First-principles data

r2SCAN+rVV10 predicts that cesium magnesium zinc arsenide (Cs₁₀Mg₇Zn₃As₁₀) (Pmm2) has a ΔHf of -0.65 eV per atom.
r2SCAN+U gives Ca₈Fe₂Mg₅O₄₈Si₁₆ (C2) a ΔHf of -3.16 eV per atom.
r2SCAN+rVV10 gives bismuth scandium oxide (BiScO₄) (I4₁md) a ΔHf of -2.18 eV per atom.
PBEsol predicts that Ca4MgIr2ICl (I4/mcm) has a ΔHf of -0.86 eV per atom.